{"formula": "tetragonal P42/nmc HfO2 with Nd substituting 6.25% of the cation sites and charge-compensating vacancies on 1.56% of the O sites", "case": "in-plane lattice fixed to the polar phase's (111) plane at 0% biaxial strain, most stable orientation of this phase, one Hf30Nd2O63 special quasirandom structure", "xc": "r²SCAN+rVV10", "remark": "the tetragonal cell is distorted, and is tetragonal only on average", "effective coordination number of Nd": 7.7, "mean bond length of Nd [Å]": 2.407, "effective coordination number of Hf": 6.6, "mean bond length of Hf [Å]": 2.132, "effective coordination number of O": 3.4, "mean bond length of O [Å]": 2.142}